First-principles data

Gd5As2O10Cl (space group C2/m)
functional: r2SCAN shifted to the HSE06 gap
principal index of refraction at λ = 589 nm with vibration direction 5° from c: 2.03
refractive index n along [010] at λ = 589 nm: 2.09
refractive index nearly perpendicular to (100) at a wavelength of 589 nm: 2.10

orthorhombic Cs₂ZnHfS₄ (space group Fddd)
functional: r2SCAN+rVV10 shifted to the HSE06 gap
index of refraction along a at a wavelength of 589 nm: 2.15
refractive index n along [010] at λ = 589 nm: 2.05
refractive index along the c axis at 589 nm: 2.03

monoclinic Ca₂YRuO₆ (space group Pc)
functional: r2SCAN shifted to the HSE06 gap
589 nm refractive index along an indicatrix axis inclined at 54° to a: 2.24
principal index of refraction at λ = 589 nm with vibration direction 19° from c: 2.31
refractive index n along [010] at λ = 589 nm: 2.32

tetragonal FrLiZnTe₂ (space group I4̄m2)
functional: r2SCAN+rVV10 shifted to the HSE06 gap
real part of the refractive index at 589 nm with the electric field perpendicular to c: 2.65
refractive index along the c axis at 589 nm: 2.56

Lu2PuO6 (space group Immm)
functional: r2SCAN shifted to the HSE06 gap
index of refraction along a at a wavelength of 589 nm: 2.79
refractive index n along [010] at λ = 589 nm: 2.77
refractive index along the c axis at 589 nm: 3.08

orthorhombic SrPbSiO₄ (space group P2₁2₁2₁)
functional: r2SCAN shifted to the HSE06 gap
index of refraction along a at a wavelength of 589 nm: 1.99
refractive index n along [010] at λ = 589 nm: 1.97
refractive index along the c axis at 589 nm: 2.01

triclinic C₁₈H₁₂N₂O₂ (space group P1̄)
functional: r2SCAN+rVV10 shifted to the HSE06 gap
589 nm refractive index along an indicatrix axis inclined at 27° to a: 1.60
refractive index n at 42° from [010] (λ = 589 nm): 2.14
principal index of refraction at λ = 589 nm with vibration direction 36° from c: 4.06

triclinic TlCu₂SnBr₈ (space group P1̄)
functional: r2SCAN+rVV10 shifted to the HSE06 gap
RI at 589 nm (⊥ ac plane): 1.82
589 nm refractive index along an indicatrix axis inclined at 29° to a: 2.18
principal index of refraction at λ = 589 nm with vibration direction 36° from c: 2.30